Calculated properties

the aqueous reaction Si(OH)₃-NHSiH₃ + H₃PO₄ + H₃O⁺ (Si–N cleavage, silicon nitride cluster model) (explicit solvation by 3 extra waters, 1 molar etchant in preassociated form, associative channel) was studied in ωB97M-V/SMD//B3LYP-D4 (remark: this method missed its lab check), where its reactant complex (RC) electronic energy relative to infinitely separated reactants equals -59.1 kJ/mol, its TS1 electronic energy relative to the free reactants (Si-O bond forms) equals -40.8 kJ/mol, its ΔE_elec of the intermediate (adduct) vs. separated reactants equals -85.5 kJ/mol, its E_el(TS2, Si–N cleavage) − E_el(separated reactants) equals -56.1 kJ/mol and its electronic energy ΔE of the product complex referenced to the free reactants equals -115.5 kJ/mol. Within ωB97M-V/SMD//B3LYP-D4, the wet-etch step in which aqueous OH⁻ breaks the Si-Ge bond of the SiGe cluster model SiH(GeH₃)(OH)-GeH₃ (plus 3 explicit H2O, etchant conc. 1 M, proceeding associatively) (remark: this method missed its lab check) is found to have a reactant complex (RC) electronic energy relative to infinitely separated reactants of -78.6 kJ/mol, an electronic energy change from the isolated reactants to the first TS (silicon–oxygen bond formation and hydrogen transfer) of -35.1 kJ/mol, a ΔE_el (separated reactants → INT1 adduct) of -70.7 kJ/mol, an E_el(TS2, Si–Ge cleavage) − E_el(separated reactants) of -67.4 kJ/mol, a ΔE_elec of INT2 (bond broken, new group on the center) vs. separated reactants of -102.0 kJ/mol and an electronic energy of the hydrogen-transfer transition state (TS3) referenced to the infinitely separated reactants of -72.9 kJ/mol. the Zr(OH)₃-NHZr(OH)₃ + H₃PO₄ reaction in water (Zr–N cleavage, cluster model of an oxidized Zr nitride surface) (3 additional explicit water molecules, 1 M etchant, pathway in which the metal first binds the incoming group) was studied in ωB97M-V/SMD//B3LYP-D4 (remark: this method missed its lab check; includes the metal's uptake of water; the metal may hold too few waters; forms with a further bridge, which can be much lower, were left out), where its reactant complex (RC) electronic energy relative to infinitely separated reactants equals -234.1 kJ/mol, its TS1 electronic energy relative to the free reactants (Zr-O bond forms) equals -230.1 kJ/mol, its electronic energy of the intermediate (bond intact, new non-water ligand on the metal) relative to separated reactants equals -269.2 kJ/mol and its electronic energy ΔE of the product complex referenced to the free reactants equals -309.4 kJ/mol. the aqueous cleavage of the Ge-N bond of Ge(OH)3-NHGeH3 (a cluster model of germanium oxynitride) by acid hydrolysis with H3O⁺ (plus 3 explicit H2O, etchant conc. 1 M, proceeding associatively) was studied in ωB97M-V/SMD//B3LYP-D4 (remark: this method missed its lab check), where its reactant complex (RC) electronic energy relative to infinitely separated reactants equals -87.5 kJ/mol, its TS1 electronic energy relative to the free reactants (Ge-O bond forms) equals -79.0 kJ/mol, its ΔE_el (separated reactants → INT1 adduct) equals -99.9 kJ/mol, its electronic energy of the hydrogen-transfer transition state (TS2) referenced to the infinitely separated reactants equals -80.5 kJ/mol, its electronic energy of the second intermediate (adduct) relative to the isolated reactants equals -83.0 kJ/mol and its electronic energy of the third transition state relative to the separated reactants (Ge-N breaks and 2 H transfers) equals -47.4 kJ/mol. the breaking of the Si-N bond by HF₂⁻(aq) in SiN_x modeled as the cluster Si(OH)₃-N(SiH₃)₂ (plus 3 explicit H2O, etchant conc. 1 M, proceeding associatively) was studied in ωB97M-V/SMD//B3LYP-D4 (remark: this method missed its lab check), where its reactant complex (RC) electronic energy relative to infinitely separated reactants equals -58.8 kJ/mol, its TS1 electronic energy relative to the free reactants (Si-F bond forms) equals -30.8 kJ/mol, its ΔE_el (separated reactants → INT1 adduct) equals -51.6 kJ/mol, its electronic energy of the hydrogen-transfer transition state (TS2) referenced to the infinitely separated reactants equals -15.8 kJ/mol, its electronic energy of the second intermediate (adduct) relative to the isolated reactants equals -64.7 kJ/mol and its ΔE(TS3, Si–N cleavage) relative to isolated reactants equals -57.6 kJ/mol. Within ωB97M-V/SMD//B3LYP-D4, the aqueous cleavage of the Si-O bond of SiF3-OSO2OH (a cluster model of SiO2 in sulfuric acid) by HF2⁻ (plus 3 explicit H2O, etchant conc. 1 M, proceeding associatively) (remark: this method missed its lab check) is found to have a reactant complex (RC) electronic energy relative to infinitely separated reactants of -127.6 kJ/mol, a ΔE_el (separated reactants → INT1 adduct) of -183.8 kJ/mol, an electronic energy of the second transition state (formation of the Si–O bond) with respect to the isolated reactants of -169.7 kJ/mol, an electronic energy of the second intermediate (adduct) relative to the isolated reactants of -196.7 kJ/mol, an electronic energy of the third transition state relative to the separated reactants (Si-O breaks and 2 H transfers) of -171.8 kJ/mol and an electronic energy ΔE of the product complex referenced to the free reactants of -233.4 kJ/mol. Si–Si bond rupture on H₂O attack in aqueous medium (silicon represented by the cluster SiH₂(OH)–SiH₃) (3 additional explicit water molecules, pure water, direct pathway without an adduct) was studied in ωB97M-V/SMD//B3LYP-D4 (remark: this method missed its lab check), where its reactant complex (RC) electronic energy relative to infinitely separated reactants equals -29.3 kJ/mol, its electronic energy of the first transition state relative to the separated reactants (Si-O forms, Si-Si breaks and H transfer) equals 60.4 kJ/mol, its electronic energy of intermediate IM (target bond cleaved, entering group bonded to the central atom) measured from the separated-reactant limit equals 38.9 kJ/mol, its relative electronic energy of TS2 (2 H transfers, separated reactants as zero) equals 43.4 kJ/mol and its electronic energy ΔE of the product complex referenced to the free reactants equals -127.3 kJ/mol. Within ωB97M-V/SMD//B3LYP-D4, the reaction of F⁻(aq) with the low-k SiOCH model cluster Si(OSiH₃)₂(OH)-CH₃ that breaks the Si–C bond (plus 3 explicit H2O, etchant conc. 1 M, proceeding associatively) (remark: this method missed its lab check) is found to have a reactant complex (RC) electronic energy relative to infinitely separated reactants of -49.9 kJ/mol, a TS1 electronic energy relative to the free reactants (Si-F bond forms) of -22.4 kJ/mol, a ΔE_elec of the intermediate (adduct) vs. separated reactants of -36.4 kJ/mol, an electronic energy of the second transition state (Si–C bond breaking with hydrogen transfer) with respect to the isolated reactants of 106.9 kJ/mol and an electronic energy ΔE of the product complex referenced to the free reactants of -125.3 kJ/mol.